- Ge5Si3 (Cm), -2% biaxial strain in the (010) plane: DFT-HSE06 theoretical Eg^dir 1.141 eV, strain energy Es 10.78 meV atom⁻¹, ⟨σ∥⟩ (tension positive) -4.061 GPa
- Cs3KSe2 (P-4m2): DFT-PBEsol theoretical Eg^dir 1.835 eV
- trigonal GaCdCsCl₆ (P312, #149): N12-SX theoretical Eg^dir 5.051 eV
- wurtzite beryllium sulfide: rVV10 theoretical Eg^dir 5.120 eV
- orthorhombic TlAl₂Ir₃Mn₃Ta₃ (Imm2, #44): DFT-HSE06 theoretical Eg^dir 1.458 eV
- rhombohedral Cd₄Mg₃S₅Se₂ (R3m, #160): PBEsol+D3 theoretical Eg^dir 1.713 eV
- rhombohedral Zn₃Cd₂S₄Te (R3m, #160), keeping the Mg₂Zn₃S₄Te lattice: HISS theoretical Eg^dir 0.857 eV
- tetragonal MgSrAsBr (P4/nmm, #129), keeping the BaMgAsBr lattice: PBE0-1/3 theoretical Eg^dir 3.048 eV
- triclinic As₂SnSe₅ (P1, #1), keeping the Sb₂SnSe₅ lattice: HSE06+D3(BJ) theoretical Eg^dir 1.742 eV
- tetragonal AuK₅O₂S (P4/mmm, #123): DD-RSH-CAM theoretical Eg^dir 4.678 eV
- rhombohedral Sn₂CdPb₂S₅ (R3̄m, #166): DFT-HSE06 theoretical Eg^dir 0.677 eV
- InGaAlN3 (P3m1), -3% biaxial strain in the (11-20) plane, other dimensions held: DFT-HSE06 theoretical Eg^dir 2.176 eV
- monoclinic HgSbO₂F (P2₁/m, #11): DFT (LDA) theoretical Eg^dir 1.143 eV
- orthorhombic AlGa₂ScN₄ (Pmm2, #25), +3% [100] uniaxial strain: N12 theoretical Eg^dir 2.990 eV
- tetragonal GeSi₃ (P4̄m2, #115): DFT-r2SCAN theoretical Eg^dir 0.851 eV
- GaVO4 (I-4), at 4 GPa: DFT-HSE06 theoretical Eg^dir 5.087 eV